Calculated properties

Task: estimate the DFT (r2SCAN) result for cubic AcCoO₃ (No. 221) (remark: the crystal is unstable).
Answer: energy to give off O2 4.77 eV per molecule